Calculated properties

Compound & Symmetry & Case & Functional & Remark & Result \\
\hline
Al3FeSc4 & P4/mmm, no. 123 & - & SCAN+rVV10 & - & density of states within about 0.2 eV of the Fermi level 0.298 states/eV per atom \\
AuV & P2_1/m, no. 11 & - & HSEsol+SOC & - & density of states within about 0.2 eV of the Fermi level 0.595 states/eV per atom; mean Fermi velocity 4.644 10⁵ m/s \\
Cu2Ge & P4/nmm & (100) surface, 9.2 Å film & WC & - & density of states within about 0.2 eV of the Fermi level 0.469 states/eV per atom \\
ZnPt2Ge2 & P-3m1, no. 164 & (10-10) slab, slab thickness = 11.2 Å & HISS & doubtful & density of states within about 0.2 eV of the Fermi level 0.296 states/eV per atom \\
Ni2TlSe2 & I4/mmm & (101) surface, 7.3 Å film & DFT-LDA & - & density of states within about 0.2 eV of the Fermi level 0.956 states/eV per atom \\
SnZn2AuSr & I4mm, no. 107 & - & GGA-PBEsol & - & density of states within about 0.2 eV of the Fermi level 0.366 states/eV per atom \\
ZnCuNiY & R3m, no. 160 & - & rMS-RPBEl & - & density of states within about 0.2 eV of the Fermi level 0.559 states/eV per atom; mean Fermi velocity 5.318 10⁵ m/s \\
Mg8Rh2Au & C2/m & (001) surface, 18.5 Å film & GGA-PBEsol & - & density of states within about 0.2 eV of the Fermi level 0.441 states/eV per atom \\
La5Ir2Zn5 & C2/m & (100) surface, 17.2 Å film & r2SCAN+D3(BJ)-ATM & - & density of states within about 0.2 eV of the Fermi level 0.822 states/eV per atom \\
TcCs2Br4I2 & I4/mmm, no. 139 & - & rev-vdW-DF2 & - & density of states within about 0.2 eV of the Fermi level 1.431 states/eV per atom \\
Rh8Nb & I4/mmm, no. 139 & - & r²SCAN & - & density of states within about 0.2 eV of the Fermi level 1.049 states/eV per atom \\
GaNi2Ca & P6_3/mmc, no. 194 & - & GGA-PBEsol & - & density of states within about 0.2 eV of the Fermi level 0.625 states/eV per atom \\
Cu3Au5 & P4/mmm, no. 123 & (110) slab, slab thickness = 10.0 Å & v2-sregTM & - & density of states within about 0.2 eV of the Fermi level 0.283 states/eV per atom \\
MnMo2V6 & C2/m, no. 12 & - & r²SCAN & - & density of states within about 0.2 eV of the Fermi level 0.986 states/eV per atom \\
LaNiSb & P63/mmc & (11-20) surface, 10.9 Å film & WC & - & density of states within about 0.2 eV of the Fermi level 0.340 states/eV per atom \\
Al3AgSc3Ge2 & P-62m, no. 189 & (10-10) slab, slab thickness = 17.5 Å & DFT-LDA & - & density of states within about 0.2 eV of the Fermi level 0.519 states/eV per atom \\